First-principles data

- molybdenum trioxide in P63/m, hexagonal: r²SCAN+U shear modulus 28 GPa, Young's modulus 69 GPa
- Bi31TcAs16S31Cl in Pm, monoclinic: r²SCAN+rVV10 density 7.15 g/cm³, energy above competing phases 46 meV/atom, cohesive energy 3.18 eV/atom, states at Fermi level 0.00 per eV per atom
- LiTiTa3N5 in Cmcm, orthorhombic, (510) surface: DFT (r2SCAN) work function 3.7 eV
- Si35C37 in P-42m, tetragonal: HSE06 (on a learned potential's structures, which DFT didn't relax again where its forces were small, with any size correction from that potential's own relaxations, and in HSE06's lattice) (remark: here with no correction for the supercell's size) migration barrier for interstitial Cu along the easiest path, by HSE06 0.77 eV
- Sr4Ti3Nb2O15 in R-3m, rhombohedral, (11-26) surface: DFT (r2SCAN) (remark: perhaps lowered by a distortion) surface energy 1.3 J/m²
- Ho2Ac(OH)9 in P63/m, hexagonal: hybrid DFT (HSE06) volume 9 Å³ per atom
- TiTa2Co3Si2P in Imm2, orthorhombic: r²SCAN+rVV10 net magnetic moment 0.0 μB per atom
- Cs2Li2SeS in C2/m: hybrid DFT (HSE06) calculated least direct gap 2.51 eV, calculated band gap with spin-orbit coupling 2.47 eV, density 3.21 g/cm³, energy above competing phases 196 meV/atom
- chromium(III) tetraphosphate in P21/c, monoclinic: r²SCAN+U bulk modulus 70 GPa
- InGeTe2 in R-3m, rhombohedral, (21-34) surface: r²SCAN+rVV10 surface energy 0.4 J/m²
- Li2Y14IrO14I18Cl in P-1, triclinic: DFT (r2SCAN) bulk modulus 31 GPa
- nickel metavanadate in C2/m, monoclinic, (001) surface: HSE06, with the vacuum from r²SCAN+rVV10 electron affinity by HSE06 at the most stable face 4.18 eV